| Compound | Space group | System | Theory | Remark | Hf local moment for q = +1 (PAW sphere) [μB] |
|---|---|---|---|---|---|
| 3C-SiC | F-43m | Hf on C's site | r²SCAN | the spin is unsure | 0.23 |